Computed values

[HSE06] Al2RhZr in P4/mmm, Ga_Al, 1 out of 16: energy of substitution = 0.3 eV
[PBEsol] Ge3La2O2Sc4 in I4/mmm, C_O, 1 out of 6 (remark: doubtful: it relaxed to a cell whose proportions differ from the given one's by over 8%): energy of substitution = 5.7 eV
[r2SCAN+rVV10] monoclinic AlNbO4 in C2/m, Hf substituting for Al, 1 in 6 (remark: doubtful: it includes the strain energy of another functional's geometry): energy of substitution = 0.2 eV
[HSE06] AgAuLa2Mg4 in Amm2, Sn_Mg (next to 2 Ag, 1 Au, 5 La and 4 Mg), 1 out of 16 (remark: doubtful: it includes the strain energy of another functional's geometry): energy of substitution = -0.7 eV
[PET-OMAD-S (machine-learned potential)] Ir₂Si in Pnma, bismuth incorporated on the iridium sublattice (site 1 of 2), substitution level 1/16: energy of substitution = 3.0 eV
[vdW-DF-C09] Cd3InO6Sc in R3m, Na_Cd (site 2 of 3), 1 out of 12 (remark: doubtful: it includes the strain energy of another functional's geometry): energy of substitution = 0.6 eV
[PBEsol] wurtzite-stannite Cu2HgSe4Si, Bi_Cu, 1 out of 8: energy of substitution = 1.8 eV
[OFR2] ordered Ga0.5Al0.5P in C2/m, As_P (next to 2 Al, 1 Ga and 1 P), 1 out of 16 (remark: doubtful: it includes the strain energy of another functional's geometry): energy of substitution = 0.3 eV
[SOGGA] Ge2O8ScTa in I-4, Mo_Ta, 1 out of 4 (remark: doubtful: it includes the strain energy of another functional's geometry): energy of substitution = 4.2 eV
[r2SCAN] Al6Co2Cu3Ni in Cm, Zn_Cu (site 2 of 3), 1 out of 9 (remark: doubtful): energy of substitution = 0.7 eV
[LDA] D022 Al3V, Sc_V, 1 out of 9: energy of substitution = 0.0 eV
[PBEsol] SnGe4Si in Pm, Sb substituting for Sn (next to 3 Ge and 1 Si), 1 in 4 (remark: doubtful): energy of substitution = 0.5 eV
[PBEsol] FeLiO3 in R-3, Mn_Fe, 1 out of 8 (remark: doubtful: two programs disagree under PBEsol): energy of substitution = -1.0 eV
[rVV10] Li3HTeO4 in P21/m, Pb substituting for Li (site 1 of 2), 1 in 12: energy of substitution = 4.4 eV
[vdW-DF3-opt1] C2PSbTi4 in P-6m2, Ge_Sb, 1 out of 4 (remark: doubtful: it includes the strain energy of another functional's geometry): energy of substitution = -0.6 eV
[r2SCAN] C3N6Y2 in C2/m, Sn_Y, 1 out of 6: energy of substitution = 7.1 eV